Task: estimate the ωB97M-V//r2SCAN+rVV10 result for the reaction [C6H6N]* + HfCp(OMe)3 → OMe* + [C6H6N]Hf(C5H5)(OMe)2 (HfCp(OMe)3 = (cyclopentadienyl)trimethoxohafnium) at a full inhibitor layer of aniline (bound by aniline + OH* → C6H6N* + H2O; 4.2 per nm²) on a-HfO<sub>2</sub> slab with 6.7 surface OH per nm² (simulation cell cross-section 1.19 nm²) (remark: not checked against measurements; one patch of a glass that a learned potential made).
Answer: E<sub>TS</sub> − E(separated reactants) 0.54 eV, ΔE‡ (from the adsorbed state) 1.35 eV, final-state energy with products adsorbed, relative to reactants at infinite separation -0.85 eV and reaction energy to the fully separated products, referenced to the separated reactants 0.01 eV